dissociation of adsorbed SiF₄ into adsorbed SiF₃ and adsorbed F on the Si-terminated (021) surface of ZrSi₂ (c < a < b setting) by harmonic transition-state theory on optB88-vdW//rev-vdW-DF2 (remark: the same calculation in rev-vdW-DF2 missed its lab check on barriers; DFT didn't follow the whole path) => log10 of the rate constant of the forward reaction in s⁻¹ at 200 °C 9.1, log10 of the rate constant of the forward reaction in s⁻¹ at 300 °C 9.5, log10 of the rate constant of the forward reaction in s⁻¹ at 400 °C 9.8, log10 k_b (s⁻¹ per site, unit coverages) at 300 °C 3.1, reactive sticking coefficient at 300 °C (log10) -3.2